DFT results

Task: estimate the r²SCAN result for an O atom (bonded to 2 Ga and 2 Zn; to 2 Ga and 1 Zn without the defect; 3.54 Å from the defect) at interstitial H (charge -1; as a hydroxyl; nearest metals Zn at 2.4 Å, Zn at 2.6 Å, Zn at 2.7 Å, Zn at 2.7 Å and Zn at 2.7 Å) in a-Ga-Zn-O (cation ratio Ga:Zn = 1:5) (remark: not checked against measurements; a learned potential made the glass; metals trap two of the electrons, and in HSE06 such forms are almost never as stable as charge +1; includes a lasting rearrangement of the glass; without the cell's charged background, about 0.2 eV higher per unit of positive charge; with the core hole its sign may differ).
Answer: initial-state O 1s core-level binding energy shift relative to the O average in the defect-free film 0.38 eV and initial-state oxygen 1s core-electron binding energy minus that of the same atom without the defect -0.01 eV

Task: estimate the r²SCAN result for an O atom (neighbours Ga at 1.84 Å (which has 4 O), In at 2.10 Å (5 O), In at 2.11 Å (5 O)) in amorphous In-Ga oxide (In:Ga = 2:1) (defect-free, quenched sample 8) (remark: not checked against measurements; a learned potential made the glass).
Answer: initial-state O 1s core-level binding energy shift relative to the O average in the defect-free film -0.04 eV

Q: What does r²SCAN give for an O atom (bonded to 2 In and 1 Ga; 2.35 Å from the defect) at interstitial H (charge -1; as a hydroxyl; nearest metals Ga at 2.4 Å, Ga at 2.5 Å, In at 2.6 Å, In at 2.9 Å and Ga at 3.3 Å) in amorphous In-Ga-Zn-O (In:Ga:Zn = 3:2:1) (remark: not checked against measurements; a learned potential made the glass; metals trap two of the electrons, and in HSE06 such forms are almost never as stable as charge +1; without the cell's charged background, about 0.2 eV higher per unit of positive charge; with the core hole its sign may differ)?
A: The initial-state O 1s core-level binding energy shift relative to the O average in the defect-free film is -0.82 eV and the initial-state oxygen 1s core-electron binding energy minus that of the same atom without the defect is 0.10 eV.

Q: What does r²SCAN give for an O atom (bonded to 2 In, 1 Ga and 1 Zn; 2.70 Å from the defect) at an O vacancy with one H 3.4 Å away (charge -1; as H on metal; the missing O was bonded to 2 Ga and 2 Zn; the metals nearest to the vacant site are Zn at 1.3 Å, Zn at 1.6 Å, Ga at 2.3 Å, In at 2.8 Å and Ga at 3.2 Å) in amorphous InGaZnO<sub>4</sub> cooled from the melt at 3 K/ps (remark: not checked against measurements; a learned potential made the glass; it may ionize in a larger cell; metals trap two of the electrons, and in HSE06 such forms are almost never as stable as charge +1; without the cell's charged background, about 0.2 eV higher per unit of positive charge; with the core hole its sign may differ)?
A: The initial-state O 1s core-level binding energy shift relative to the O average in the defect-free film is 0.01 eV and the initial-state oxygen 1s core-electron binding energy minus that of the same atom without the defect is 0.04 eV.